Simulation summary

DD-r2SCANH gives zirconium germanate in Cmmm, orthorhombic (+1.6% biaxial strain parallel to (010), zero out-of-plane strain) a calculated direct gap Eg,dir of 3.561 eV.
HISS predicts that Ga₂Na₂O₂SSe in Pm, monoclinic (+2% (001) biaxial strain) has a calculated direct gap Eg,dir of 4.102 eV.